DFT results

Within r2SCAN, S bound to the Ta vacancy in tantalum(III) nitride (P-6m2) (S at a site neighboring 2 N) (remark: not checked against measurements; the small cell strains the interstitial, raising its energy) is found to have a vacancy trapping energy of interstitial sulfur neglecting zero-point energy (positive when trapping is favorable) of 3.94 eV and an E_bind(S_i–vacancy) incl. ZPE (attraction positive) of 3.98 eV.
Within TASK on r2SCAN+rVV10 geometries, V-doped 2H-WS2 (P63/mmc) with 3.12% of W sites substituted (5.7×10²⁰ cm⁻³) (bulk layered compound, periodic impurities in the neutral charge state, lattice vectors from r2SCAN+rVV10 before doping, SOC off) (remark: the same calculation in HSE06 missed its lab check) is found to have a calculated band gap change of the undoped host at the same hole concentration in a jellium background of 0.004 eV, an optical effective mass of the undoped host with the same number of holes in a jellium background of 0.740 m₀ and an unscreened plasma energy of the pristine host with as many holes and a uniform compensating background charge of 1.03 eV.
layered hexagonal (held flat) AlN with Li on 12.5% of the cation sites and Ta on 12.5% of the cation sites (stress-free, one quasi-random Al36Li6Ta6N48 cell) was studied in HSE06 on r2SCAN+rVV10 geometries (remark: not checked against measurements), where its valence band edge relative to the wurtzite VBM, with levels aligned at the anions equals 0.33 eV and its shift of the conduction band minimum from its wurtzite-phase value, referenced to the anions equals 0.29 eV.
gaseous ZrH3 (name: zirconium trihydride) was studied in r2SCAN-D4//ωB97X-D3(BJ) (remark: a ground state's spin is unsure), where its adiabatic electron affinity (AEA) equals 0.82 eV.
Within r2SCAN+rVV10, a perovskite cell of 8 BaTiO3 units with co-substitution of 3 Ba by Nd and 3 Ti by Al (P1, one SQS, σij = 0) (remark: not checked against measurements) is found to have an ECoN(Nd) of 11.1, a maximum displacement of neodymium atoms from their ideal sites of 0.20 angstrom, an average Ti bond length of 1.956 angstrom, a length of the shortest bond to any titanium atom of 1.896 angstrom, an ECoN(Ti) of 6 and a maximum displacement of titanium atoms from their ideal sites of 0.07 angstrom.
Within PBEsol, the solute Ag on the (111) surface of Al (Fm-3m) (unreconstructed, with the B step (close-packed, with a triangular microfacet), on the vicinal (332) surface with terraces 13.1 Å wide, one Ag per 8.5 Å of step, with Ag in place of a top-layer Al atom in the terrace's middle) is found to have a z − z(unrelaxed terrace) of 0.01 angstrom and a minimum Ag-Al distance of 2.79 angstrom.
Within r2SCAN, a vacancy of Te next to a vacancy of Te in zinc-blende CdTe (F-43m) (charge +2) (remark: such values missed their lab check, which had only other elements) is found to have a Cd 3d binding-energy shift from the defect-free crystal in the initial-state approximation (average of 2 atoms 5.1 Å from the defect center) of 0.22 eV, a Cd 3d binding-energy shift from the defect-free crystal in the initial-state approximation (average of 2 atoms 5.3 Å from the defect center) of 0.36 eV, a Te 3d binding-energy shift from the defect-free crystal in the initial-state approximation (average of 2 atoms 5.4 Å from the defect center) of 0.17 eV, a ΔEB(Cd 3d) w.r.t. perfect bulk (initial-state approx., 1 atom, 5.7 Å from defect center) of 0.79 eV, a ΔEB(Te 3d) w.r.t. perfect bulk (initial-state approx., 1 atom, 6.4 Å from defect center) of 0.38 eV and a ΔEB(Te 3d) w.r.t. perfect bulk (initial-state approx., 1 atom, 6.9 Å from defect center) of 0.59 eV.
Within r2SCAN with a full core hole, an O atom (neighbours Ga at 1.93 Å (which has 5 O), Zn at 2.00 Å (4 O), In at 2.10 Å (5 O)) in amorphous InGaZnO_x (In/Ga/Zn molar ratio 2/1/2) (melt-quench model no. 7, without defects, 1 eV smearing, energy calibration from the experimental ZnO peak position) (remark: not checked against measurements; a learned potential made the glass) is found to have an O K-edge XANES peak height (absolute cross section, peak 1 of 3) of 0.91 Mb, an O K-edge absorption cross section at the 2nd of 3 peaks of 0.78 Mb and a photoabsorption cross-section σ at the 3rd of 3 O K-edge peaks of 0.58 Mb.